Computed values

compound & case & functional & remark & result \\
\hline
an As vacancy near the interface of pseudomorphic Al0.25Ga0.75As on GaAs(001) & 3.5 Å into the GaAs from interface 1, at a site bonded to 4 Ga & HSE06 & one site in one model; one charge is only metastable; this method missed its lab check & vertical charge transition level above the GaAs VBM (charge +2 → +1) 0.40 eV; reorganisation energy released in charge state +1 after vertical charge transition from +2 0.63 eV; mass-weighted atomic displacement on charge capture or emission, ΔQ (+2/+1) 11.6 amu^½ Å \\
V_Ga near the interface of HfO2 with the (110) face of GaAs & 5.0 Å into GaAs from interface 2, lower (110) face of GaAs against HfO2, site bonded to 4 As & HSE06 & one site in one model; a metastable level; the defect moves or rebonds away from this site; this method missed its lab check & vertical charge transition level above the GaAs VBM (charge +1 → 0) 1.37 eV; reorganisation energy released in charge state 0 after vertical charge transition from +1 0.55 eV; vertical charge transition level above the GaAs VBM (charge 0 → +1) 0.36 eV; reorganisation energy released in charge state +1 after vertical charge transition from 0 0.46 eV; mass-weighted atomic displacement on charge capture or emission, ΔQ (+1/0) 8.1 amu^½ Å \\
As vacancy near the pseudomorphic In0.5Ga0.5P/GaAs(001) interface & distance from interface 1 into GaAs = 4.9 Å, 4 bonds to Ga & HSE06 & one site in one model; a metastable level; this method missed its lab check & vertical charge transition level above the GaAs VBM (charge +3 → +2) 0.42 eV; reorganisation energy released in charge state +2 after vertical charge transition from +3 0.34 eV; vertical charge transition level above the GaAs VBM (charge +2 → +3) -0.37 eV; reorganisation energy released in charge state +3 after vertical charge transition from +2 0.45 eV; mass-weighted atomic displacement on charge capture or emission, ΔQ (+3/+2) 5.4 amu^½ Å \\
gallium vacancy near the interface of an Al2O3 layer on the Ga-terminated GaAs(001) surface & GaAs side of interface 1 (upper cation-terminated (001) face, against Al2O3), 6.1 Å deep, coordinated by 4 As & HSE06 & one site in one model; a metastable level; not converged with the cell's size; a broken-symmetry spin state; this method missed its lab check; includes rebonding & vertical charge transition level above the GaAs VBM (charge -1 → -2) 0.52 eV; reorganisation energy released in charge state -2 after vertical charge transition from -1 0.27 eV; vertical charge transition level above the GaAs VBM (charge -2 → -1) 0.17 eV; reorganisation energy released in charge state -1 after vertical charge transition from -2 0.08 eV; mass-weighted atomic displacement on charge capture or emission, ΔQ (-1/-2) 6.8 amu^½ Å \\